Calculated properties

formula, symmetry, case, functional, surface energy of the lowest termination of (201) at the N-rich limit [J/m²], work function of the lowest termination of (201) at the N-rich limit [eV]
orthorhombic MgTi3N4, "Cmmm, No. 65", "face: (2 0 1), rich: N", DFT-r2SCAN, 1.26, 2.82